Computed values

Task: estimate the GFN1-xTB (tight binding) result for B4PN3 (Imm2, #44) (remark: doubtful: the cell and its end members may not have kept one structure).
Answer: mixing enthalpy with respect to Fmm2 BN and Fmm2 BP 241.1 meV atom⁻¹